DFT results

compound, symmetry, functional, formation energy [eV per atom]
Fe₂AlTiO₆ (iron aluminum titanium oxide), P1, r2SCAN+U, -2.53
KWSbO6, P-1, r²SCAN, -2.02